With PBEsol+SOC, we obtain for the UAsS (100) surface (space group P4/nmm) (thickness t = 3.8 Å) a net magnetization of 0.24 μ_B/atom.

With PBEsol, we obtain for As substituting for N (site 1 of 3) in Hf6CN5 (space group R-3) (1 in 20) a ΔE_sub of 4.81 eV.

With LDA, we obtain for TiCl3 (titanium trichloride) (space group C2/c) (remark: doubtful: the average over energy may be far from the value at the Fermi level itself, and can even change the other way) a spin polarization P close to the Fermi level of 70.62 %.

With MACE-MPA-0 (machine-learned potential), we obtain for VMoSi (space group P-62m) a C44 of 69.85 GPa, a maximum zone-centre vibrational frequency of the computational cell of 433.0 cm-1, an isotropic Poisson ratio (VRH) of 0.324, a polycrystalline P-wave velocity of 6.590 km s⁻¹, a speed of sound (shear waves, polycrystal) of 3.362 km s⁻¹ and a θD^el of 463.0 K.

With HSE06, we obtain for CdPd3O4 (space group Pm-3n) an electronic DOS in a window of about ±0.4 eV centered on the Fermi energy of 0.054 states/eV per atom.

With HSE06, we obtain for ScCr2Te4 (space group C2/m) (remark: doubtful: it includes the strain energy of another functional's geometry) a formation energy per atom of -0.83 eV per atom.

Calculations on LiFeSnPbO6 (space group R3) with r2SCAN (remark: doubtful: the run may have ended in a false, metastable or unconverged electronic or spin state) yield a crystal density of 6.982 g cm⁻³, an average nearest-neighbor distance of 1.953 Å, an a-axis lattice constant of 5.229 Å and a unit-cell parameter c of 14.61 Å.

Calculations on the neutral V_B defect in Ca2Rh6B (space group Fm-3m) (supercell size: 36 atoms) with r2SCAN yield an electronic DOS in a window of about ±0.4 eV centered on the Fermi energy of 0.762 states/eV per atom.

With HSE06, we obtain for the Si_C defect (2-fold site) in K3CuC4N4 (space group R3c) (substitution level 1/8) a calculated largest gap near EF of 4.658 eV and a calculated ε(lowest unoccupied) − ε(highest occupied) of 4.658 eV.

With HSE06, we obtain for the V3Mo (010) surface (space group Cmcm) (thickness t = 8.4 Å) an electronic DOS in a window of about ±0.2 eV centered on the Fermi energy of 0.939 states/eV per atom.

With HSE06+D3(BJ), we obtain for Te2Se (space group P63mc) a calculated E_gap of 0.78 eV.

Calculations on Ba2Cd (space group I4/mmm) with OFR2 yield a calculated E_gap of 0.00 eV.

Calculations on the Sn_As defect in SrFeRhAs2 (space group I-4m2) (dopant: Sn, 25%) with PBEsol yield an electronic DOS in a window of about ±0.4 eV centered on the Fermi energy of 0.614 states/eV per atom.

With r2SCAN, we obtain for HfCo2Al5 (space group I4/mmm) a formation energy per atom of -0.49 eV per atom.

Calculations on MgHfZn (space group P4/nmm) with MACE-MPA-0 (machine-learned potential) (remark: doubtful: it relaxed to a cell whose proportions differ from the given one's by over 8%; without LO-TO splitting) yield a highest phonon wavenumber at q = 0 (without LO–TO splitting) of 218 cm-1.

With r2SCAN, we obtain for the Sn_Si defect (site 2 of 2) in WTiSi2C4 (space group P3m1) (dopant: Sn, 12.5%) an electronic DOS in a window of about ±0.4 eV centered on the Fermi energy of 0.253 states/eV per atom.

With r²SCAN+D3(BJ), we obtain for an isolated sheet of CoC4N2H8O4 (space group C2/m) (1 monolayer) a maximum site-projected spin moment of 2.646 Bohr magnetons.

With PBEsol+DMFT, we obtain for the Fe3Al2Ge (10-10) surface (space group P63/mmc) (thickness t = 4.2 Å) a largest persistent d-electron local moment in the paramagnet of 2.050 Bohr magnetons and a largest instantaneous d-shell moment m_inst of 2.416 Bohr magnetons.

With PBEsol, we obtain for Nb substituting for Zr in ZrNiGa (space group P-62m) (1 in 9) an electronic DOS in a window of about ±0.4 eV centered on the Fermi energy of 0.510 states/eV per atom.

Calculations on an isolated sheet of TiBr2 (titanium dibromide) (space group C2/m) (4 monolayers) with r²SCAN+rVV10+SOC yield an E_vac − E_CBM of 4.24 eV.

With BEEF-vdW, we obtain for the (010) surface of Rb2CaZn2Se4 (space group C2/m) (6.2 Å film) a VBM depth below vacuum of 3.81 eV.

With PBEsol, we obtain for the Mn_V defect in VZrCN (space group R-3m) (substitution level 1/8) an electronic DOS in a window of about ±0.4 eV centered on the Fermi energy of 0.425 states/eV per atom, a spin polarization P close to the Fermi level of -3.24 %, a total magnetization of the cell of 0.714 Bohr magnetons and a maximum site-projected spin moment of 0.562 Bohr magnetons.

With HSE06, we obtain for Co substituting for Rh in YRhAl4Ge2 (space group R-3m) (1 in 4) a ΔE_sub of 2.19 eV.

With r2SCAN, we obtain for the neutral V_In defect (site 1 of 4) in SrMg2In9 (space group P4/mmm) (24-atom supercell, referenced to the pure elements) a formation enthalpy of 0.21 eV.